DFT results

| formula | system | theory | remark | shortest bond length Ir-Ir [Å] | longest bond length Ir-Ir [Å] | bond length Ir-C (to the adsorbate) [Å] | shortest bond length Ir-Co (to the adsorbate) [Å] | longest bond length Ir-Co (to the adsorbate) [Å] |
|---|---|---|---|---|---|---|---|---|
| bare Ir(111) | surface Ir atom (bonded to 9 Ir, and to C and 2 Co of the adsorbate; level with the adsorbate-free surface's top heavy atom) beside reacted dicobalt hexacarbonyl tert-butylacetylene (split into C10H9Co2O4 (on Ir), 2 × CO (on Ir) and H (on Ir)), coverage 0.63 per nm² | r²SCAN+rVV10 | other products may be lower | 2.66 | 2.80 | 2.09 | 2.52 | 2.53 |